{"formula": "Cd3S2O", "sg": "Cc", "xc": "optB88-vdW", "remark": "doubtful: it includes the strain energy of another functional's geometry", "mixing energy relative to CdO and CdS in the P63mc structure [meV/atom]": 23.62}